DFT results

Calculations on Mg4Rb2KCsAs4 [I4mm] with r2SCAN yield a volume per atom of 29.0 A^3/atom.